Computed values

crystal & symmetry & method & result \\
\hline
ordered Cs$_{1.5}$K$_{0.5}$ReO$_4$ & No. 12 & HSE06 & computed band gap 2.2 eV \\
Hf3InC2 & P63/mmc & r2SCAN & permittivity at 633 nm (ε1) 6.9; permittivity at 633 nm (ε2) 17 \\
NbRuSi & Ima2 & r2SCAN & elastic constant (C11) 277 GPa; elastic constant (C12) 203 GPa; elastic constant (C13) 210 GPa; elastic constant (C22) 376 GPa; elastic constant (C23) 167 GPa; elastic constant (C33) 396 GPa \\
ordered Cs$_{0.5}$K$_{0.5}$LiSe & No. 99 & r²SCAN+rVV10 & distance to the next valence band 0.00 eV \\